reaction RhH(PF3)4(g) + 1/2 Si2H6(g) → RhSi(s) + 4 PF3(g) + 2 H2(g) by ωB97M-V with measured sublimation enthalpies and rev-vdW-DF2's formation energy of the solid (remark: this method missed its lab check) -> reaction enthalpy at 298 K -0.36 eV
vacuum-separated HfO2 (110) slab containing 4 cation planes and constructed from the tetragonal structure (space group P42/nmc), indices in the a, b, c = 3.6, 3.6, 5.2 Å setting, adsorbate-free, no symmetry breaking allowed by r²SCAN+rVV10 (remark: not checked against measurements; keeps its phase only while its symmetry is held) -> surface energy (mean of both faces) 2.52 J/m2, energy relative to the bulk monoclinic (P21/c) phase 1149.8 meV per cation, energy above the lowest structure found for this film 338 meV per cation, magnitude of the difference between its faces' vacuum levels 0.00 eV
gaseous InO2⁺, singlet, cation of: indium dioxide by PBE0-D3(BJ)//ωB97X-D3(BJ) (remark: a ground state's spin is unsure) -> electronic energy of the triplet relative to the singlet 0.00 eV
α-germanium monoselenide, Ni interstitial (Ni_{i}) by DFT-HSE06 (remark: a lower state may be missing; less sure for a partly filled d or f shell; a charge may not be stable; this method missed its lab check) -> transition level above valence band (+2/+1) 0.29 eV, transition level below conduction band (+2/+1) 1.06 eV
the reaction MoO(HCl)(NH)Cl2* → MoO(NH)Cl2* + HCl* on Mo/N-terminated β-Mo2N(001) by harmonic transition-state theory on optB88-vdW//rev-vdW-DF2 (remark: the same calculation in rev-vdW-DF2 missed its lab check on barriers; only an estimate, as no saddle converged) -> log10 of the forward rate constant in s⁻¹ (200 °C) 10.5, log10 of the forward rate constant in s⁻¹ (300 °C) 10.9, log10 of the forward rate constant in s⁻¹ (400 °C) 11.2
interstitial Ru in amorphous HfSiO4, defect charge +1, EF at mid-gap, mean over cells (lowest-energy site in each) by DFT-r2SCAN (remark: not checked against measurements; a learned potential made the glass) -> solution energy (against bulk Ru) 3.15 eV, solution energy (against a free Ru atom) -3.12 eV
gaseous InI2⁻, singlet, anion of: indium diiodide by ωB97X-D3(BJ) -> Hirshfeld charge on the In atom -0.01 e, Hirshfeld charge on each I atom -0.49 e
Ni(PF3)2* → Ni(PF3)* + PF3* on Ni/Si-terminated NiSi(111) by harmonic transition-state theory on RPBE//rev-vdW-DF2 -> log10 of the forward rate constant in s⁻¹ (200 °C) 8.3, log10 of the forward rate constant in s⁻¹ (300 °C) 9.1, log10 of the forward rate constant in s⁻¹ (400 °C) 9.6, log10 of the backward rate constant in s⁻¹ (300 °C, per site at unit coverages) 4.2
CHNH2* → CNH2* + H* on Co(0001) by harmonic transition-state theory on r²SCAN+rVV10//rev-vdW-DF2 (remark: the same calculation in rev-vdW-DF2 missed its lab check on barriers; the program warned about an electronic state) -> log10 of the forward rate constant in s⁻¹ (200 °C) 12.1, log10 of the forward rate constant in s⁻¹ (300 °C) 12.4, log10 of the forward rate constant in s⁻¹ (400 °C) 12.7, log10 of the backward rate constant in s⁻¹ (300 °C, per site at unit coverages) 6.7
the gas-phase dissociative ionization e⁻ + GeH(OMe) → Ge(OMe) + H⁺ + 2 e⁻ by PBE0-D3(BJ)//ωB97X-D3(BJ) (remark: not checked against measurements) -> thermochemical threshold energy at 0 K 16.44 eV
clean anatase TiO2(101) surface, Hf atom (in Cl3Hf; bonded to 3 Cl, and to 3 O of the surface) of the adsorbed product of the step HfCl4 → HfCl3* + Cl*, at a coverage of 0.86/nm² by r²SCAN on r²SCAN+rVV10 geometries (remark: the product may have lower forms) -> Bader charge of Hf (ground state) 2.51 e, Bader charge of Hf (with the core hole, counting its charge) 2.57 e, adsorbate's gain of Bader electrons with the core hole (which overstates the charge transfer) 0.45
indium-doped wurtzite Ga0.75Sc0.25N (8.33% of cation sites), σ = 0, single SQS configuration, Ga32Sc12In4N48 by r²SCAN+rVV10 -> effective coordination number of N 3.9, mean bond length of N 1.992 Å